formula, symmetry, case, method, remark, surface energy per unit area [J/m²]
orthorhombic TlCsF4, Pbcm, (102) face, r²SCAN, perhaps lowered by a distortion, 0.31
B20 manganese monogermanide, -, (201) face, r²SCAN, -, 1.04
Pd4SiSb, Pnma, (210) surface, r²SCAN, -, 1.03
orthorhombic Zr2O, Pbcn, (012) face, r²SCAN, -, 1.96
hexagonal CrTiAs, P-62m, "(20-21) face, no spin", PBEsol, -, 2.07
tetragonal strontium copper tellurate, I4/m, (301) face, r²SCAN+U, -, 1.29
tetragonal AlIn5Hf4, P4/m, (120) face, r²SCAN+rVV10, -, 1.58
hexagonal BeLuGe, P-6m2, (0001) face, r²SCAN+rVV10, -, 2.20
hexagonal AgCaP, P63/mmc, (11-20) face, r²SCAN, -, 0.84
InZr3C2 MAX phase, -, (0001) face, r²SCAN, -, 1.72
monoclinic CoZrScSi2, C2/m, (20-1) face, r²SCAN, -, 1.57
trigonal CuAg18N6Se5O18, P3, (10-11) face, r²SCAN, -, 0.44
Ti5Se, C2/m, (001) surface, r²SCAN, -, 0.97
triclinic Ti7PbO16, P1, (10-1) face, r²SCAN, -, 1.01
monoclinic Cd7Mg16GeTe8Se16, Pm, (010) face, r²SCAN, -, 0.29
monoclinic InZn2Sr2, C2/c, (100) face, r²SCAN, -, 0.64
monoclinic HgAgBr3, P21/m, (101) face, r²SCAN+D4, perhaps lowered by a distortion, 0.25
tetragonal Ni2GdGe2, I4/mmm, (116) face, r²SCAN, -, 1.37
tetragonal Ni2MgY2, P4/mbm, "(201) face, no spin", r²SCAN, -, 1.17
rhombohedral Bi10Te3, R-3m, (0001) face, r²SCAN, -, 0.10
Be8Sn7GeAs12P4, P1, (-121) surface, r²SCAN, -, 0.91
monoclinic W2SmCsO8, C2/c, (110) face, r²SCAN, -, 0.65
CsCl-type LaTl, Pm-3m, (211) surface, r²SCAN+rVV10, -, 0.97
hexagonal SnCu5La, P63/mmc, (10-11) face, r²SCAN, -, 1.31
PdGe15Te8Se8, P1, (1-11) surface, r²SCAN, -, 0.30
monoclinic Pt3Ge, C2/m, (22-1) face, r²SCAN, perhaps lowered by a distortion, 1.52
PaAu2, P6/mmm, (10-12) surface, r²SCAN+rVV10, -, 1.81
orthorhombic Sc5Si2Sb2, Cmce, (100) face, r²SCAN, -, 0.70
orthorhombic Pd4Gd3Si4, Immm, (107) face, r²SCAN+rVV10, -, 1.53
orthorhombic barium bromoiodide, Pnma, (010) face, r²SCAN+rVV10, -, 0.38
LaSnH, Cmcm, (021) surface, r²SCAN, -, 0.80
cubic mercury ferrite, Fd-3m, (100) face, r²SCAN+U+rVV10, -, 1.07